LAK on r²SCAN geometries run on amorphous InGaZnO₄ with a low mass density of 4.75 g cm⁻³, O atom (bonded to 1 In, 1 Ga and 2 Zn at 1.90 to 2.22 Å), melt-quench model no. 3, without defects (remark: such values missed their lab check; a learned potential made the glass) finished: nuclear quadrupole coupling constant C_Q of ¹⁷O = 1.85 MHz